First-principles data

- Cd2HgSe3 [Imm2], Li substituting for Hg, 1 in 5: rev-vdW-DF2 (remark: doubtful: it includes the strain energy of another functional's geometry) substitution energy -1.14 eV
- ordered Sn0.125Si0.875 [No. 121], Ga replacing Sn, 1-in-4 replacement: DFT (PBEsol) substitution energy 0.16 eV
- Nb2CuCS2 [No. 156], W replacing Nb (3-fold site), 1-in-8 replacement: DFT (PBEsol) substitution energy 1.77 eV
- BaTa4O6 [No. 123], K replacing Ba, 1-in-4 replacement: HSE06 hybrid DFT (remark: doubtful: it includes the strain energy of another functional's geometry) substitution energy 1.39 eV
- Nb4IrPd3Si4 [No. 6], Al replacing Si (site 4 of 4), 1-in-8 replacement: r2SCAN meta-GGA substitution energy 0.61 eV
- Zr2MoSi2 [P4/mbm], In substituting for Si, 1 in 12: DFT (PBEsol) substitution energy 2.52 eV
- WRh3 [No. 194], Sn replacing W, 1-in-6 replacement: vdW-DF-cx (remark: doubtful: it includes the strain energy of another functional's geometry) substitution energy 0.23 eV
- SrCoGa5 [No. 123], Hf replacing Sr, 1-in-4 replacement: DFT (PBEsol) substitution energy -1.05 eV
- 6H-Ba4Ta2O9 [No. 176], Ru replacing Ta, 1-in-4 replacement: SevenNet-l3i5 (machine-learned potential) substitution energy 7.41 eV
- Fe4NiAl5 [No. 123], Ag replacing Ni, 1-in-4 replacement: DFT (PBEsol) substitution energy 1.47 eV
- SnGe6Se3Te4 [Cm], In substituting for Sn, 1 in 4: HSE06 hybrid DFT (remark: doubtful: it includes the strain energy of another functional's geometry) substitution energy 0.07 eV
- Mg2Cd3Zn3S8 [No. 6], Cu replacing Mg (site 2 of 2), 1-in-4 replacement: DFT (PBEsol) substitution energy 3.08 eV